Simulation summary

r2SCAN ΔSCF on r2SCAN+rVV10 geometries run on Ru(0001), with a full layer of H in fcc hollows, surface Ru atom (bonded to 2 H and 9 Ru, and to Cl of the adsorbate; level with the adsorbate-free surface's top heavy atom) beside reacted ClF3 (split into ClF2 (on Ru) and F (on Ru)), coverage 0.99 per nm² (remark: its lab check passed, but had no case like this; other products may be lower) finished: Fermi-referenced Ru 3d5/2 XPS binding energy calibrated to a single measured peak = 279.82 eV, Ru 3d5/2 relative binding energy (substrate line set to zero) = -0.17 eV, initial-state contribution to the Ru 3d5/2 core-level shift relative to the substrate peak = -0.12 eV, final-state component of the Ru 3d5/2 CLS (referenced to the substrate line) = -0.05 eV
r2SCAN run on ZrRhSn (P-62c), r2SCAN structure finished: ρ₀λ product along a (constant mean free path approximation) = 99.7 ×10⁻¹⁶ Ω m², (ρ₀λ)_c, constant mean free path = 15.4 ×10⁻¹⁶ Ω m², resistivity-mean free path product ρλ in the constant-λ approximation (from the orientationally averaged conductivity) = 35.3 ×10⁻¹⁶ Ω m²
PBEsol on rescaled r2SCAN geometries run on Al (Fm-3m), W-O pair (W on Al's site and interstitial O), 108-site supercell (remark: not checked against measurements; takes r2SCAN's k-mesh correction, which is too large for this functional; may not be converged with the k-mesh) finished: binding energy of the lowest-energy configuration found (positive = attractive) = 0.083 eV
scalar-relativistic PBE0 run on neutral Si atom interacting with a neutral Mn atom in vacuum, lowest-energy state found, with respect to the isolated atoms (remark: not checked against measurements) finished: interaction energy at a separation of 1.6 Å = 3.198 eV, interaction energy at a separation of 1.8 Å = 0.054 eV, interaction energy at a separation of 2 Å = -1.394 eV